DFT results

formula & space group & functional & result \\
\hline
hexagonal AlMgY & P6$_{3}$/mmc, no. 194 & DFT (r2SCAN) & Im ε$_{inter}$ at ħω = 0.5 eV 29; Im ε$_{inter}$ at ħω = 0.75 eV 21; Im ε$_{inter}$ at ħω = 1 eV 20; Im ε$_{inter}$ at ħω = 1.25 eV 24; Im ε$_{inter}$ at ħω = 1.5 eV 29; Im ε$_{inter}$ at ħω = 2 eV 27 \\
tetragonal Pd$_{2}$RhSb & P4/mmm, no. 123 & DFT (r2SCAN) & 5p-projected electron count per Sb site in the occupied bands 3.0; barycentre of the filled part of the Sb 5p band referenced to the Fermi energy -5.16 eV \\
ScPSe & P4/nmm & DFT (r2SCAN) & nearest-neighbour P–P distance 2.54 angstrom; closest Sc–Se contact distance 2.71 angstrom \\
rhombohedral ordered YSb$_{0.5}$P$_{0.5}$ & R-3m, no. 166 & r²SCAN+rVV10 & average partial charge on yttrium by Bader partitioning 1.79 e; average partial charge on antimony by Bader partitioning -1.66 e; average partial charge on phosphorus by Bader partitioning -1.91 e \\
orthorhombic Au$_{6}$CaY$_{5}$ & Cmmm, no. 65 & DFT (r2SCAN) & computed E$_{g}$ (with SOC) 0.00 eV \\
Y3HfAl8 & R3m & DFT (r2SCAN) & DOS at the Fermi level (SOC included) 0.37 per eV per atom; E$_{coh}$ (SOC) 4.45 eV atom⁻¹ \\
hexagonal Al$_{3}$Ge$_{2}$La$_{3}$Zn & P-62m, no. 189 & DFT (r2SCAN) & volume-normalized absorption cross section of a small nanosphere in water (400–700 nm) 11 μm²/μm³; volume-normalized absorption cross section of a small nanosphere in water (700–1350 nm) 3.2 μm²/μm³ \\
orthorhombic Ca$_{2}$InO$_{5}$Sc & Cmc2$_{1}$, no. 36 & DFT (r2SCAN) & closest Sc–O contact distance 1.99 angstrom; closest In–O contact distance 2.08 angstrom; closest Ca–O contact distance 2.33 angstrom \\